1. BiNi3O6 (Pc, No. 7): r2SCAN+U+rVV10 calculated band gap 0.00 eV
2. KBaSb (F-43m, No. 216): r²SCAN calculated band gap 1.59 eV
3. Ti2Ru5B4 (Pbam, No. 55), no spin: r²SCAN calculated band gap 0.00 eV
4. LaPtNbO6 (P-1): r²SCAN calculated band gap 0.77 eV
5. Na2NiCoO4 (P2/c, No. 13): HSE06 calculated band gap 2.18 eV
6. YAu3O6 (C2/m): r²SCAN calculated band gap 0.90 eV
7. Pd2Al3O7 (C2/m): r²SCAN calculated band gap 0.00 eV
8. BaAl2Ge (Pmmn, No. 59): r²SCAN calculated band gap 0.00 eV
9. Zr3MnC (P4/nmm, No. 129): r²SCAN calculated band gap 0.00 eV
10. FeAl2Ge (P4_2/mnm, No. 136): r²SCAN calculated band gap 0.00 eV
11. Co2TiS4 (P-3m1, No. 164): r²SCAN calculated band gap 0.00 eV
12. Cr6SbSe5 (P-62m, No. 189): r2SCAN+rVV10 calculated band gap 0.00 eV